First-principles data

Formula  System  Theory  Remark  Bond-averaged Br-W ICOHP for added Br atoms with W coordination number 1 [eV]  ICOBI-derived mean bond order of Br–W bonds formed by added Br having 1 W in the first coordination shell
pristine monoclinic WO$_{3}$(001) slab after swapping 5.5 O atoms per nm² for 2 Br atoms each  1.08 nm² surface cell  r²SCAN+rVV10  a rebuilt layer, which a real surface needn't reach; from a provisional projection  -4.47  0.90